DFT results

rhombohedral ferric sulphate(0001) [R-3] (Fe termination above 3 O, from the bulk band edges) was studied in DFT-HSE06, where its electron affinity equals 6.60 eV.
Mg_Si in quartz (silicon dioxide) [P3221] was studied in PBE0, where its transition level above valence band (-1/-2) equals 3.41 eV.
A random alloy of AgGa0.367Al0.633O2 [R-3m] was studied in DFT-r2SCAN, where its mean nearest neighbour distances (Ga–O) equals 1.99 Å and its mean nearest neighbour distances (Al–O) equals 1.92 Å.
tetragonal InNi2Zr2Sb(101) [I-42d] (ZrSb termination above Ni, from the bulk band edges) was studied in DFT-HSE06, where its ionization energy equals 4.32 eV.